Y2BiPuO8 (space group Cmmm) by r2SCAN -> total magnetic moment per atom 0.00 μB/atom
SrAu₁₀In₂ (space group Fmmm, #69) by r2SCAN -> occupation n_5d per Au atom 9.8, mean energy of the filled gold 5d states measured from the Fermi level -4.44 eV, occupation n_5s per In atom 1.2, mean energy of the filled indium 5s states measured from the Fermi level -6.63 eV, occupation n_5p per In atom 2.5, mean energy of the filled indium 5p states measured from the Fermi level -4.13 eV
α-Tm₂Si₂O₇ by r2SCAN -> occupation n_5d per Tm atom 1.1, occupied Tm 5d band centre relative to the VBM -3.30 eV, occupation n_3p per Si atom 0.9, occupied Si 3p band centre relative to the VBM -4.41 eV, occupation n_2p per O atom 5.1, occupied O 2p band centre relative to the VBM -2.76 eV
Li4YTaO6 (space group C2) by r2SCAN -> atomization energy per atom with SOC 5.73 eV per atom
Pt₂RhGe (space group Fmmm, #69) by r2SCAN -> D_calc 15.9 g/cc
SrTiGe₂O₇ (space group C2, #5) by r2SCAN -> mean Bader basin volume V_Bader of Sr 16.1 Å3, mean Bader basin volume V_Bader of Ti 7.1 Å3, mean Bader basin volume V_Bader of Ge 7.8 Å3, mean Bader basin volume V_Bader of O 14.6 Å3
VNi₂Pt (space group I4̄m2, #119) by r2SCAN (remark: metallic, and in good metals electrons carry most of the heat) -> B/G 2.22, longitudinal sound velocity vL 5.56 km s⁻¹, transverse sound velocity 2.95 km s⁻¹, mean sound velocity vm 3.30 km s⁻¹, Debye temperature (ΘD) 426 K, κL,min 1.2 W/(m·K)
Pt₂AuIn (space group Pmmm, #47) by r2SCAN -> mean Bader basin volume V_Bader of Pt 18.3 Å3, mean Bader basin volume V_Bader of Au 17.1 Å3, mean Bader basin volume V_Bader of In 13.7 Å3